Calculated properties

According to DD-PBE0 on HSE06 geometries, the F_O–W_Hf center in ordered Hf0.5Zr0.5O2 in Pc (polar orthorhombic phase, Hf and Zr in alternate (001) planes, charge -1, spin 1, on the O site with 2 Hf and 1 Zr at a mean 2.11 Å, about C1 symmetry, nucleus: O with 2 Zr at 1.99 to 2.10 Å and 1 W at 2.06 Å, 2.06 Å from the atom with the most spin) has an isotropic ¹⁷O hyperfine coupling a of -1.26 MHz, an axial ¹⁷O hyperfine coupling b (A∥ = a + 2b) of -3.20 MHz and a net spin on the atom (in its Voronoi cell) of 0.094 electrons.

At the r2SCAN on HSE06 geometries level, F on O's site next to La on Al's site in alpha-Al2O3 in R-3c (charge 0, spin 1/2, about C1 symmetry, nucleus: O with 4 Al at 1.87 to 2.01 Å, 1.9 Å from the atom with the most spin) (remark: this charge is never the stable one; in a test radical the isotropic part was over 25% off the all-electron value) shows an isotropic ¹⁷O hyperfine coupling a of -63.8 MHz and an axial ¹⁷O hyperfine coupling b (A∥ = a + 2b) of -5.01 MHz.

According to HSE06, the Na_Sr–Sc_Ti center in antiferrodistortive strontium titanate (charge -1, spin 1/2, about C1 symmetry, nucleus: O with 1 Ti at 1.88 Å, 1 Sc at 2.06 Å, 1 Na at 2.70 Å and 2 Sr at 2.70 to 2.87 Å, 2.53 Å from the atom with the most spin) (remark: this charge is never the stable one; some of the distortion may be the host's own) has an isotropic ¹⁷O hyperfine coupling a of -22.8 MHz, an axial ¹⁷O hyperfine coupling b (A∥ = a + 2b) of -23.3 MHz, a quadrupole coupling eQVzz/h of ¹⁷O of -2.73 MHz, a field-gradient asymmetry η of 0.08, a net spin on the atom (in its Voronoi cell) of 0.142 electrons and a net s spin on the atom (in its PAW sphere) of 0.004 electrons.

According to HSE06, the C_O–Ca_Ga center in β-gallium oxide in C2/m (charge 0, spin 1/2, on the O site with 3 Ga at a mean 1.91 Å and the Ga site with 6 O at a mean 2.00 Å, about C1 symmetry, nucleus: O with 1 C at 1.42 Å and 2 Ga at 1.91 to 2.18 Å, 1.42 Å from the atom with the most spin) has an isotropic ¹⁷O hyperfine coupling a of -17.5 MHz, an axial ¹⁷O hyperfine coupling b (A∥ = a + 2b) of -23.5 MHz, a quadrupole coupling eQVzz/h of ¹⁷O of -7.47 MHz, a field-gradient asymmetry η of 0.52, a net spin on the atom (in its Voronoi cell) of 0.130 electrons and a net s spin on the atom (in its PAW sphere) of 0.003 electrons.

According to r2SCAN on HSE06 geometries, the O_i–O_i center in cubic yttrium oxide in Ia-3 (charge -1, spin 1/2, about C1 symmetry, nucleus: O with 1 O at 1.46 Å and 3 Y at 2.29 to 2.40 Å, part of the defect, 4.46 Å from the atom with the most spin) (remark: this charge is never the stable one; in a test radical the isotropic part was over 25% off the all-electron value) has an isotropic ¹⁷O hyperfine coupling a of -1.57 MHz and an axial ¹⁷O hyperfine coupling b (A∥ = a + 2b) of -0.88 MHz.

According to PBEsol on HSE06 geometries, the Va_Si defect in hafnium silicate (HfSiO4) in I4_1/amd (charge +2, spin 2, about Cs symmetry, nucleus: O with 1 Si at 1.63 Å and 2 Hf at 2.13 to 2.32 Å, 2.2 Å from the atom with the most spin) (remark: a lower, rearranged state exists; the state is in doubt) has an isotropic ¹⁷O hyperfine coupling a of -18.3 MHz, an axial ¹⁷O hyperfine coupling b (A∥ = a + 2b) of -5.84 MHz and a net spin on the atom (in its Voronoi cell) of 0.152 electrons.

According to PBEsol on HSE06 geometries, the Al_Si–Sn_Si center in quartz (silica) in P3_221 (charge 0, spin 1/2, about C1 symmetry, nucleus: O with 1 Si at 1.59 Å and 1 Al at 1.69 Å, 2.67 Å from the atom with the most spin) (remark: HSE06, which gave the structure, may spread the hole too far) has an isotropic ¹⁷O hyperfine coupling a of -2.08 MHz, an axial ¹⁷O hyperfine coupling b (A∥ = a + 2b) of -14.5 MHz, a quadrupole coupling eQVzz/h of ¹⁷O of -2.99 MHz and a net spin on the atom (in its Voronoi cell) of 0.093 electrons.

At the DD-PBE0 on HSE06 geometries level, Nb on Hf's site next to a vacancy of O in monoclinic HfO2 in P21/c (charge -3, spin 1, on the O site with 3 Hf at a mean 2.08 Å, about C1 symmetry, nucleus: O with 2 Hf at 1.98 to 2.05 Å and 1 Nb at 2.17 Å, 2.17 Å from the atom with the most spin) (remark: the ground state is unsure) shows an isotropic ¹⁷O hyperfine coupling a of 2.89 MHz, an axial ¹⁷O hyperfine coupling b (A∥ = a + 2b) of 0.95 MHz, a quadrupole coupling eQVzz/h of ¹⁷O of -1.33 MHz and a net spin on the atom (in its Voronoi cell) of 0.055 electrons.

At the HSE06 level, Y on La's site next to Zr on La's site in hexagonal La2O3 in P-3m1 (charge 0, spin 1/2, about Cs symmetry, nucleus: O with 1 Zr at 2.06 Å and 3 La at 2.45 to 2.94 Å, 2.06 Å from the atom with the most spin) (remark: this charge is never the stable one) shows an isotropic ¹⁷O hyperfine coupling a of -12.3 MHz, an axial ¹⁷O hyperfine coupling b (A∥ = a + 2b) of -1.29 MHz, a quadrupole coupling eQVzz/h of ¹⁷O of 0.84 MHz, a field-gradient asymmetry η of 0.40, a net spin on the atom (in its Voronoi cell) of 0.013 electrons and a net s spin on the atom (in its PAW sphere) of 0.001 electrons.

At the r2SCAN on HSE06 geometries level, the Ge_Zr–O_i center in monoclinic zirconia (charge +1, spin 1/2, about C1 symmetry, nucleus: O with 1 Ge at 1.86 Å and 2 Zr at 2.08 to 2.19 Å, 3.33 Å from the atom with the most spin) (remark: in a test radical the isotropic part was over 25% off the all-electron value) shows an isotropic ¹⁷O hyperfine coupling a of -12.8 MHz and an axial ¹⁷O hyperfine coupling b (A∥ = a + 2b) of -9.81 MHz.

At the DD-PBE0 on HSE06 geometries level, substitutional vanadium on the Ge site in rutile germanium dioxide (charge 0, spin 1/2, about D2h symmetry, nucleus: O with 2 Ge at 1.87 to 1.90 Å and 1 V at 1.91 Å, 1.91 Å from the atom with the most spin, mean of 4 alike) shows an isotropic ¹⁷O hyperfine coupling a of 6.48 MHz, an axial ¹⁷O hyperfine coupling b (A∥ = a + 2b) of 2.49 MHz, a quadrupole coupling eQVzz/h of ¹⁷O of 5.11 MHz and a net spin on the atom (in its Voronoi cell) of 0.000 electrons.

At the DD-PBE0 on HSE06 geometries level, the Sc_Mg–Ti_Mg center in magnesium oxide (MgO) in Fm-3m (charge 0, spin 3/2, about C2v symmetry, nucleus: O with 5 Mg at 2.03 to 2.11 Å and 1 Ti at 2.21 Å, 2.21 Å from the atom with the most spin, mean of 2 alike) shows an isotropic ¹⁷O hyperfine coupling a of 0.26 MHz, an axial ¹⁷O hyperfine coupling b (A∥ = a + 2b) of 1.16 MHz, a quadrupole coupling eQVzz/h of ¹⁷O of -0.23 MHz and a net spin on the atom (in its Voronoi cell) of 0.061 electrons.

At the HSE06 level, the Ni_Sn defect in rutile tin dioxide in P4_2/mnm (charge -1, spin 3/2, about D2h symmetry, nucleus: O with 1 Ni at 2.01 Å and 2 Sn at 2.05 Å, 2.01 Å from the atom with the most spin, mean of 2 alike) (remark: the ground state is unsure) shows an isotropic ¹⁷O hyperfine coupling a of -24.7 MHz, an axial ¹⁷O hyperfine coupling b (A∥ = a + 2b) of -4.19 MHz, a quadrupole coupling eQVzz/h of ¹⁷O of 6.12 MHz, a field-gradient asymmetry η of 0.02, a net spin on the atom (in its Voronoi cell) of 0.131 electrons and a net s spin on the atom (in its PAW sphere) of 0.009 electrons.

According to DD-PBE0 on HSE06 geometries, the Va_O defect in IGZO (InGaZnO4) in P2/m (Ga and Zn ordered in rows, charge +1, spin 1/2, on the O site with 3 In and 1 Zn at a mean 2.12 Å, about Cs symmetry, nucleus: O with 1 Ga at 1.99 Å and 3 In at 2.18 to 2.23 Å, 2.18 Å from the atom with the most spin, mean of 2 alike) (remark: this charge is never the stable one) has an isotropic ¹⁷O hyperfine coupling a of -66.9 MHz, an axial ¹⁷O hyperfine coupling b (A∥ = a + 2b) of -8.61 MHz, a quadrupole coupling eQVzz/h of ¹⁷O of -1.63 MHz and a net spin on the atom (in its Voronoi cell) of 0.058 electrons.